[rev-vdW-DF2] NbF2* → NbF* + F* on the Si-terminated NbSi2(10-12) surface (remark: the saddle has no imaginary mode on a rigid slab): dTS(Nb-F), breaking bond = 3.17 Å, Bader charge on the adsorbate in the transition state (net) = -0.07 e, ZPE correction to the forward barrier = -0.01 eV